DFT results

Compound  System  Method  Remark  Result
a free-standing (001) film of 6 cation layers cut from polar orthorhombic (Pca21) Hf0.5Zr0.5O2  polar axis c, Hf and Zr in alternate planes, with 2 HF taken up on each face per 26 Å² cell, faces named by its polarization as cut  r2SCAN+rVV10  not checked against measurements; the film left that phase as it relaxed, and what it became depends on the search  average bond length of 2-fold coordinated F at the negative polar surface 2.15 Å; avg. F Bader charge (bound to 2 cations, negative polar face) -0.78 e; average bond length of 3-fold coordinated O at the negative polar surface 2.07 Å; avg. O Bader charge (bound to 3 cations, negative polar face) -1.29 e; mean distance from OH to its 2 neighboring cations at the surface with negative polarization charge 2.15 Å; mean net charge from Bader analysis of OH with 2 cation neighbours on the polarisation's negative face -0.65 e
free-standing (001) slab of polar orthorhombic (Pca21) ZrO2 with 2 cation layers  polar axis: c, substitution: O → 2 F, substitutions per face per cell: 2, cell area: 27 Å², face labels: by as-cut polarization  r2SCAN+rVV10  not checked against measurements; the film left that phase as it relaxed, and what it became depends on the search  average bond length of 2-fold coordinated F at the positive polar surface 2.12 Å; average q_Bader of F bound to 2 cations (P+ face) -0.75 e; average bond length of 3-fold coordinated O at the positive polar surface 2.08 Å; average q_Bader of O bound to 3 cations (P+ face) -1.29 e
free-standing (101) slab of polar orthorhombic (Pca21) HfO2 with 8 cation layers  Ps along c, 2 × (F⁻ adsorbed on the + face, F replacing O on the − face) per cell of area 36 Å²  r2SCAN+rVV10  not checked against measurements; it may have no barrier to the lower form; only metastable  average bond length of 2-fold coordinated F at the positive polar surface 2.16 Å; average q_Bader of F bound to 2 cations (P+ face) -0.77 e; average bond length of 2-fold coordinated O at the positive polar surface 1.97 Å; average q_Bader of O bound to 2 cations (P+ face) -1.19 e; average bond length of 3-fold coordinated O at the positive polar surface 2.12 Å; average q_Bader of O bound to 3 cations (P+ face) -1.30 e